Calculated properties

amorphous Al2O3 with 7.2 OH/nm², reaction Hf(MeCp)2Me2 → Hf(MeCp)2Me* + Me* (Hf(MeCp)2Me2 = dimethylbis(methylcyclopentadienyl)hafnium), surface cell area 2.22 nm² | r2SCAN+rVV10 (remark: one patch of a glass that a learned potential made; the slab has a lower form) | Bader charge of the reacting Al atom at the transition state: 2.58 e | Bader charge of the reacting O atom at the transition state: -1.41 e | Bader charge of the reacting Hf atom at the transition state: 2.21 e | Bader charge of the reacting C atom at the transition state: -0.62 e